Computed values

Crystal	Space group	Functional	Remark	Result
trigonal Pb2HgS2Se	No. 164	GGA-PBEsol	doubtful: the cell is unstable against strain in DFT	elastic stiffness c11 68.34 GPa; elastic stiffness c12 74.14 GPa; elastic stiffness c13 51.16 GPa; elastic stiffness c33 84.12 GPa; elastic stiffness c44 -4.45 GPa
trigonal CaZn5As4	No. 164	PET-MAD-S 1.6 (machine-learned potential)	-	elastic stiffness c11 61.56 GPa; elastic stiffness c12 104.3 GPa; elastic stiffness c13 33.52 GPa; elastic stiffness c33 114.1 GPa; elastic stiffness c44 -52.55 GPa
tetragonal BaMn2PAs	No. 107	r²SCAN	doubtful	elastic stiffness c11 -85.25 GPa; elastic stiffness c12 -155.8 GPa; elastic stiffness c13 -56.42 GPa; elastic stiffness c33 79.03 GPa; elastic stiffness c44 45.24 GPa
KCdIrH6	F-43m	BLYP+D3(BJ)+SOC	doubtful: the cell is unstable against strain in DFT	elastic stiffness c11 80.97 GPa; elastic stiffness c12 31.36 GPa; elastic stiffness c44 -9.18 GPa
tetragonal Cu2SiO4	No. 122	r²SCAN	doubtful	elastic stiffness c11 196.2 GPa; elastic stiffness c12 137.3 GPa; elastic stiffness c13 140.0 GPa; elastic stiffness c33 153.8 GPa; elastic stiffness c44 42.85 GPa
tetragonal TiTaSi	No. 129	GGA-PBEsol	doubtful: the cell is unstable against strain in DFT	elastic stiffness c11 182.2 GPa; elastic stiffness c12 222.1 GPa; elastic stiffness c13 82.72 GPa; elastic stiffness c33 362.1 GPa; elastic stiffness c44 68.75 GPa
Ta2AgAl	I4/mmm	EAM (force field)	doubtful: it relaxed to a cell whose proportions differ from the given one's by over 8%	elastic stiffness c11 163.8 GPa; elastic stiffness c12 223.4 GPa; elastic stiffness c13 91.96 GPa; elastic stiffness c33 176.2 GPa; elastic stiffness c44 38.45 GPa
rhombohedral ScAlNAs	No. 160	PET-OMat-S (machine-learned potential)	-	elastic stiffness c11 60.04 GPa; elastic stiffness c12 108.6 GPa; elastic stiffness c13 64.29 GPa; elastic stiffness c33 199.2 GPa; elastic stiffness c44 -177.1 GPa
cubic Al3Co4Si4	No. 217	MACE-MPA-0 (machine-learned potential)	doubtful: the cell is unstable against strain in DFT	elastic stiffness c11 -99.04 GPa; elastic stiffness c12 259.3 GPa; elastic stiffness c44 3.46 GPa
tetragonal K2CdPbO4	No. 121	SevenNet-0 (machine-learned potential)	-	elastic stiffness c11 45.57 GPa; elastic stiffness c12 46.18 GPa; elastic stiffness c13 39.27 GPa; elastic stiffness c33 81.90 GPa; elastic stiffness c44 -2.01 GPa
tetragonal Pb2SiO4	No. 139	HSE	doubtful: the cell is unstable against strain in DFT	elastic stiffness c11 176.4 GPa; elastic stiffness c12 88.07 GPa; elastic stiffness c13 32.82 GPa; elastic stiffness c33 37.03 GPa; elastic stiffness c44 -37.61 GPa
Ti2TaCu	P4/mmm	GGA-PBEsol	doubtful: the cell is unstable against strain in DFT	elastic stiffness c11 154.5 GPa; elastic stiffness c12 175.9 GPa; elastic stiffness c13 122.1 GPa; elastic stiffness c33 164.2 GPa; elastic stiffness c44 74.69 GPa
CsLuS2O8	P-3m1	SevenNet-0 (machine-learned potential)	-	elastic stiffness c11 72.26 GPa; elastic stiffness c12 35.37 GPa; elastic stiffness c13 11.95 GPa; elastic stiffness c33 21.66 GPa; elastic stiffness c44 -12.82 GPa
tetragonal LiSbTe2	No. 99	PET-OMat-S (machine-learned potential)	doubtful: the cell is unstable against strain in DFT	elastic stiffness c11 64.26 GPa; elastic stiffness c12 37.29 GPa; elastic stiffness c13 15.96 GPa; elastic stiffness c33 39.05 GPa; elastic stiffness c44 -86.71 GPa
cubic CsZnSb	No. 216	PET-OMat-S (machine-learned potential)	doubtful: the cell is unstable against strain in DFT	elastic stiffness c11 47.68 GPa; elastic stiffness c12 2.71 GPa; elastic stiffness c44 -37.05 GPa
tetragonal RbCuCl2	No. 129	PET-OMat-S (machine-learned potential)	doubtful: the cell is unstable against strain in DFT	elastic stiffness c11 29.07 GPa; elastic stiffness c12 36.12 GPa; elastic stiffness c13 8.92 GPa; elastic stiffness c33 37.24 GPa; elastic stiffness c44 6.67 GPa